DFT results

Mo (Im-3m), Cl-F pair (Cl on Mo's site and F off-centre on a vacant Mo site), 108-site supercell
functional: DFT-r2SCAN
remark: not checked against measurements; may include binding to the vacancy beside F; the two sharing one site, which wasn't tried, may be lower; the interaction reaches far, so further shells and periodic images may matter; only an order of magnitude, with no vibrational entropy
log10 of the equilibrium pairing constant (the pairs' concentration over the product of the lone atoms', all per host atom, in dilute solution at 100 °C): 24.5
log10 of the equilibrium pairing constant (the pairs' concentration over the product of the lone atoms', all per host atom, in dilute solution at 400 °C): 13.5